Ba2InGa3Sn4 (P-4m2)
functional: r²SCAN
electrons per atom (filled shells, Ba 5p): 6.0
band centre from the Fermi level (filled shells, Ba 5p): -14.47 eV
electrons per atom (filled shells, In 5s): 1.3
band centre from the Fermi level (filled shells, In 5s): -5.63 eV
electrons per atom (filled shells, In 5p): 2.1
band centre from the Fermi level (filled shells, In 5p): -3.65 eV

CsRbUSe3 (C2/c)
functional: r2SCAN+rVV10
net moment: 0.00 μB per atom

Mn$_{2}$VO$_{7}$P (Cm, No. 8)
functional: r2SCAN+U
electron mass (along b): 3.0 m_e
electron mass (at 4° from [101]): 4.3 m_e
electron mass (at 23° from [10−1]): 13 m_e

Sn$_{2}$Zr$_{3}$Hf (P$\bar{4}$m2, No. 115)
functional: r²SCAN
plasma frequency: 2.93 eV
rms Fermi velocity: 3.32 ×10⁵ m/s
resistivity times mean free path: 21.1 ×10⁻¹⁶ Ω m²
lowest plasma frequency: 1.75 eV
highest plasma frequency: 3.37 eV
resistivity times mean free path along best axis: 16.2 ×10⁻¹⁶ Ω m²

Hf$_{4}$AlN$_{2}$S (P$\bar{6}$m2, No. 187)
functional: r²SCAN
plasma frequency: 4.19 eV
rms Fermi velocity: 5.66 ×10⁵ m/s
resistivity times mean free path: 16.4 ×10⁻¹⁶ Ω m²
lowest plasma frequency: 2.84 eV
highest plasma frequency: 4.72 eV
resistivity times mean free path along best axis: 13.2 ×10⁻¹⁶ Ω m²

Zr3Ti3N (Fd-3m)
functional: r²SCAN
magnetisation: 0.27 T
spin polarisation at Fermi level: 3 %

Sm$_{2}$CeRb$_{2}$Se$_{6}$ (C2/m, No. 12)
functional: HSE
remark: 4f levels left out
computed least direct gap: 2.14 eV

NpSr$_{4}$N$_{4}$ (C2/m, No. 12)
functional: r2SCAN+rVV10
energy above hull: 13 meV/atom
cohesive energy: 4.64 eV/atom
density: 5.34 g/cm³
formation energy with spin-orbit coupling: -1.125 eV/atom

RhCdRbF$_{6}$ (Imma, No. 74)
functional: r²SCAN
mean Bader basin volume (Rb): 31.1 Å³
mean Bader basin volume (Cd): 14.4 Å³
mean Bader basin volume (Rh): 12.2 Å³
mean Bader basin volume (F): 15.6 Å³

NbTa$_{2}$In$_{2}$Se$_{6}$ (R32, No. 155)
functional: r²SCAN
remark: metallic, and in good metals electrons carry most of the heat
bulk over shear modulus: 1.17
longitudinal sound speed: 2.88 km/s
transverse sound speed: 1.82 km/s
mean sound speed: 2.00 km/s
Debye temperature: 205 K
minimum lattice thermal conductivity: 0.43 W/(m K)

ZrSc$_{2}$Te$_{4}$ (C2/m, No. 12)
functional: HSE
computed band gap with spin-orbit coupling: 0.00 eV

C16H16ClMnN2O3 (P21)
functional: r2SCAN+rVV10
electrons per atom (filled shells, C 2p): 2.8
band centre from the valence band top (filled shells, C 2p): -5.59 eV
electrons per atom (filled shells, O 2p): 4.8
band centre from the valence band top (filled shells, O 2p): -4.92 eV
electrons per atom (filled shells, Cl 3p): 5.7
band centre from the valence band top (filled shells, Cl 3p): -1.69 eV

C$_{8}$H$_{10}$N$_{2}$O$_{3}$ (Cc, No. 9)
functional: r2SCAN+rVV10
energy of formation: -0.25 eV per atom

SrGdO(BO3) (Pnma)
functional: r²SCAN
net moment: 0.00 μB per atom

Ru$_{6}$CrSc$_{5}$ (Immm, No. 71)
functional: r²SCAN
elastic constant (C44): 58.3 GPa
elastic constant (C55): 93.4 GPa
elastic constant (C66): 59.4 GPa

In$_{2}$Pd$_{2}$CaBa (P$\bar{3}$m1, No. 164)
functional: r²SCAN
resistivity times mean free path along worst axis: 28.9 ×10⁻¹⁶ Ω m²

ZnPtPd (I4mm, No. 107)
functional: r²SCAN
energy of formation: -0.46 eV per atom

CuPd$_{3}$Ca$_{3}$ (Cmcm, No. 63)
functional: r²SCAN
elastic constant (C11): 95.2 GPa
elastic constant (C12): 48.9 GPa
elastic constant (C13): 50.8 GPa
elastic constant (C22): 91.8 GPa
elastic constant (C23): 53.2 GPa
elastic constant (C33): 90.6 GPa

TiZr$_{2}$ (Pnma, No. 62)
functional: r²SCAN
colour CIELAB (L*): 83
colour CIELAB (a*): -1
colour CIELAB (b*): 4
colour CIELAB (C*): 5

Zn$_{3}$AgPt$_{4}$Ba$_{2}$ (P$\bar{4}$m2, No. 115)
functional: r²SCAN
electrons per atom (filled shells, Ba 5p): 6.0
band centre from the Fermi level (filled shells, Ba 5p): -13.08 eV
electrons per atom (filled shells, Pt 5d): 9.4
band centre from the Fermi level (filled shells, Pt 5d): -2.66 eV
electrons per atom (filled shells, Ag 4d): 9.9
band centre from the Fermi level (filled shells, Ag 4d): -4.54 eV

CoMn$_{2}$Hf$_{3}$ (Pmmm, No. 47)
functional: r²SCAN
energy of formation: -0.14 eV per atom

Ru$_{3}$La$_{5}$Ge$_{2}$ (I2$_{1}$3, No. 199)
functional: r²SCAN
nearest neighbours (Ru–Ge): 2.61 Å
nearest neighbours (La–Ru): 2.77 Å

CaBa$_{2}$Po$_{3}$ (P$\bar{3}$m1, No. 164)
functional: r2SCAN+rVV10 shifted to the HSE06 gap
refractive index at 589 nm (across c): 2.92
refractive index at 589 nm (along c): 2.97

SrKAs (Pnma, No. 62)
functional: r2SCAN+rVV10
bulk modulus: 26 GPa